wurtzite gallium(III) nitride [P6_3mc, No. 186], lithium–hydrogen complex (Li(Ga)–H(i)), charge 0, spin 1/2, about Cs symmetry, nucleus: Ga with 4 N at 1.94 to 1.95 Å, 3.53 Å from the atom with the most spin by PBEsol on HSE06 geometries → nuclear quadrupole coupling constant (NQCC) of gallium-69 -0.73 MHz, Voronoi spin population of the atom -0.001 electrons
AlN (000-1) face covered with adsorbed hydrogen, neutral P atom on N's site, H on 3 of every 4 surface atoms, 1.00 nm² slab cell by RPBE//r2SCAN+rVV10 (remark: r2SCAN+rVV10 missed its lab check; includes a rearrangement of the surface) → segregation energy from the fifth atomic layer to a covered top-layer site (negative if favourable) -0.89 eV, surface segregation energy from the fifth atomic layer to a threefold site (negative if favourable) -2.23 eV, energy of segregation to atomic layer 3 from atomic layer 5 (negative values favor segregation) -0.18 eV
cobalt monoaluminide [Pm-3m, No. 221], [100] compression with full transverse and shear relaxation by PBEsol → true compressive stress at 0.8% compression 1.96 GPa, true compressive stress at 2% compression 5.41 GPa, true compressive stress at 4% compression 11.9 GPa, true compressive stress at 6% compression 19.5 GPa
outward F diffusion at W(100), 1.2 at./nm² of F, subsurface-to-surface migration between the most stable sites, starting depth up to 2.15 Å by RPBE + harmonic transition-state theory on rescaled rev-vdW-DF2 geometries and vibrations (remark: not checked against measurements) → decadic logarithm of the 200 °C rate coefficient in s⁻¹ 8.2, decadic logarithm of the 300 °C rate coefficient in s⁻¹ 8.8, decadic logarithm of the 400 °C rate coefficient in s⁻¹ 9.3
m-hafnium dioxide, hafnium-site manganese (Mn(Hf)), charge state -2, 5 unpaired electrons, free-carrier scattering neglected, defect concentration 1 × 10²⁰ cm⁻³, T = 300 K, RTA by HSE06 (partly with r2SCAN force constants) + T-matrix and Boltzmann transport (remark: the same calculation in r2SCAN missed its lab check on dopants that give free carriers; the defect's scattering is probably a little low; leaves out scattering by the defect's spin or reorientation; the host's anharmonic force constants fit less well than usual) → phonon frequency at 50% cumulative lattice thermal conductivity 2.2 THz, phonon mean free path at 50% cumulative thermal conductivity 39 nm
orthorhombic Pmc2₁ MgZnO2 with Sn at 2.6×10²¹ cm⁻³ on 12.5% of Mg sites, non-SOC calculation, ordered alloy host at its undoped r2SCAN lattice constants, periodic neutral impurity array by r²SCAN (remark: not checked against measurements; the host is distorted throughout the cell) → energy shift upon doping of the lowest component of the split valence band maximum -0.275 eV, spectral weight w of the lowest-lying state split from the VB edge 37 %, shift of the second-lowest VBM sublevel (doped − undoped) 0.103 eV, spectral weight of the second-lowest VBM-derived level 44 %
homogeneous gas-phase protolytic reaction between Sc(NH2)2Cl and NH3 producing Sc(NH2)3 and HCl by ωB97M-V//ωB97X-D3(BJ) (remark: this method missed its lab check on transition metals' reaction enthalpies) → H(products) − H(reactants) at 298 K 121.5 kJ/mol, free enthalpy of reaction Δ_rG at 100 °C and 1 bar 124.4 kJ/mol, free enthalpy of reaction Δ_rG at 200 °C and 1 bar 124.6 kJ/mol, free enthalpy of reaction Δ_rG at 300 °C and 1 bar 124.6 kJ/mol, free enthalpy of reaction Δ_rG at 400 °C and 1 bar 124.3 kJ/mol
rutile germanium oxide, germanium-site cadmium (Cd(Ge)), total spin moment of 2 μB in the 0 charge state and 1 μB in the -1 charge state by r²SCAN (remark: such values missed their lab check) → effective vibrational quantum ħΩ at charge 0 along the generalized coordinate Q between charge states 0 and -1 58 meV, reorganization energy in charge state -1, from the optimized geometry of charge state 0 0.64 eV, dimensionless Huang–Rhys coupling constant S for the defect relaxing in charge state -1 from its charge 0 geometry 8.5, effective vibrational quantum ħΩ at charge -1 along the generalized coordinate Q between charge states 0 and -1 63 meV, photoluminescence linewidth at 0 K for recombination of a conduction-band electron with the defect in charge state 0 0.53 eV
Co(0001) (clean surface), ordered monolayer of the sulfonic acid C10H5F17O3S (R-SO3H → RSO3* + ½ H2, R = 1H,1H,2H,2H-perfluorodecyl), 3.81 molecules/nm², 2 per cell by r2SCAN+rVV10 on rev-vdW-DF2 geometries (remark: not checked against measurements; uncertain by about 0.2 μB) → ΔM_spin of the FM slab upon adsorption 0.4 μB per molecule
O transfer to the surface (WOF4* → WF4* + O*) on the Si-terminated (112) slab of tetragonal WSi2 with a preadsorbed W layer of 18.5 atoms nm⁻², simulation cell of 1.24 nm² in the surface plane by rev-vdW-DF2 (remark: this method missed its lab check on clean surfaces' barriers; the barrier may be too high, as the path starts above the reactants' lowest state; the surface itself rearranges; the layer is metastable; it binds differently on the clean surface; the clean surface's value is doubtful; further bonds break past the saddle) → change in apparent activation energy relative to the clean surface, both measured from the gas phase -5.35 eV
reaction Ti(N(CH3)2)3(Cp)* → Ti(N(CH3)2)3* + (Cp)* on Si-terminated C54-TiSi2(111) precovered with 4.4 I per nm², simulation cell of 1.82 nm² in the surface plane by rev-vdW-DF2 (remark: this method missed its lab check on clean surfaces' barriers; the layer rearranges into a higher form than its reference, and a lower one may exist; only an estimate, as no saddle converged) → forward activation barrier from the adsorbed reactant 1.51 eV, apparent activation barrier, referenced to the gas-phase reactant 0.93 eV
wurtzite AlN [P63mc], Hf on Al's site next to Zr on Al's site, charge 0, spin 1, about Cs symmetry, nucleus: Hf with 5 N at 2.05 to 2.88 Å, part of the defect, 2.84 Å from the atom with the most spin by r2SCAN on HSE06 geometries (remark: the ground state is unsure) → Voronoi spin population of the atom 0.473 electrons
ferroelectric orthorhombic (Pca2_1) Hf0.5Zr0.5O2(001) sandwiched between ZrN(110) electrodes under short-circuit conditions, 8 cation layers, ordered alloy, rock-salt ZrN strained to match the film, abrupt interfaces, single domain, polarization referenced to cubic fluorite by PBEsol on r2SCAN+rVV10 geometries (remark: the same calculation in r2SCAN+rVV10 missed its lab check; the electrode is strained by up to 6.4%; an electrode reconstructed; includes any change in the interface's bonding) → n-type SBH difference between polarization states (away from minus toward the electrode) 0.24 eV
reaction Cu(hfac)(cod)* → Cu(cyclo[CH2CH2CHCHCH2CHCHCH])(hfac)* + H* on Al-terminated θ-CuAl2(001) precovered with 21.9 Cu per nm², 1.83 nm² cell, cod: 1,5-cyclooctadiene, hfac: hexafluoroacetylacetonate by harmonic transition-state theory on r2SCAN+rVV10//rev-vdW-DF2 (remark: the same calculation in rev-vdW-DF2 missed its lab check on clean surfaces' barriers; the surface itself rearranges; the layer rearranges into a lower form than its reference; an adsorbed state may be short-lived; it may split as it lands; the barrier may be far too high, as the path may not begin at the reactant's lowest pose; counts from the reactant's rearranged layer; the top may be too high, as its layer is in a higher form than the reactant's; the layer is metastable; may be too fast, as any rise to the separated fragments isn't counted) → log10 k_fwd (s⁻¹) at 200 °C 5.5, log10 k_fwd (s⁻¹) at 300 °C 6.7, log10 k_fwd (s⁻¹) at 400 °C 7.6
C [Fd-3m], Zn on C's site, charge 0, spin 1, about C2v symmetry, nucleus: Zn with 4 C at 1.78 to 1.84 Å, part of the defect, 1.84 Å from the atom with the most spin by DD-PBE0 on HSE06 geometries (remark: the isotropic part lacks core polarization) → isotropic hyperfine coupling constant of ⁶⁷Zn -38.1 MHz, ⁶⁷Zn anisotropic hyperfine constant b (A∥ = a + 2b) -11.5 MHz
substitutional N on an O site with added F near the amorphous Al2O3/amorphous InGaZnO4 interface, d_int = 6.5 Å (in a-InGaZnO4, from interface #1) by TASK (remark: one site in one model; a metastable level in HSE06; the glass itself may hold the carrier; includes a wider rearrangement of the stack; its depth differs with its charge; the same calculation in HSE06 missed its lab check) → E_t − E_v (+3/+2), a-InGaZnO4 0.38 eV, E_t − E_v (+1/0), a-InGaZnO4 0.97 eV, E_t − E_v (-1/-2), a-InGaZnO4 0.21 eV